Calculated properties

We ran BEEF-vdW on ScZrBi [I4/mmm, No. 139] and found that its density of states within about 0.4 eV of the Fermi level is 0.986 states/eV per atom.